Crystal & Symmetry & Functional & Result \\
\hline
CsGdMnTe₃ & Cmcm, no. 63 & r2SCAN+rVV10 & nearest-neighbour bond length d(Mn–Te) 2.69 Å; nearest-neighbour bond length d(Gd–Te) 3.10 Å; nearest-neighbour bond length d(Cs–Te) 3.81 Å \\
ScMgIr₄ & F4̄3m, no. 216 & r2SCAN meta-GGA & shortest Ir–Ir distance 2.59 Å; nearest-neighbour bond length d(Mg–Ir) 3.04 Å; nearest-neighbour bond length d(Sc–Ir) 3.04 Å \\
Sr4Pt3Ga & Pmm2 & r2SCAN meta-GGA & nearest-neighbour bond length d(Pt–Ga) 2.51 Å; shortest Pt–Pt distance 2.80 Å; nearest-neighbour bond length d(Sr–Pt) 3.08 Å \\
UCo₅ & R3̄m, no. 166 & r2SCAN meta-GGA & shortest Co–Co distance 2.35 Å; nearest-neighbour bond length d(U–Co) 2.74 Å \\